## the reaction Ru(cyclo[CCH2CH2CHCHCH2CH2CH])(CO)3* → Ru(CO)3* + cyclo[CCH2CH2CHCHCH2CH2CH]* on Ru(0001)
harmonic transition-state theory on RPBE//rev-vdW-DF2 results
remark: a ligand is bound by another atom than usual; the saddle is mainly another motion than the bond's breaking
log10(kf/s⁻¹) at 200 °C: 11.9
log10(kf/s⁻¹) at 300 °C: 12.0
log10(kf/s⁻¹) at 400 °C: 12.0

## Si2H6* → SiH3SiH2* + H* on Mo(110) precovered with 7.1 F/nm², 1.12 nm² cell
harmonic transition-state theory on optB88-vdW//rev-vdW-DF2 results
remark: the same calculation in rev-vdW-DF2 missed its lab check on clean surfaces' barriers; the layer rearranges into a higher form than its reference, and a lower one may exist; an adsorbate has partly split; an adsorbed state may be short-lived; it may split as it lands; the barrier may be far too high, as the path may not begin at the reactant's lowest pose
log10(kf/s⁻¹) at 200 °C: 10.2
log10(kf/s⁻¹) at 300 °C: 10.9
log10(kf/s⁻¹) at 400 °C: 11.4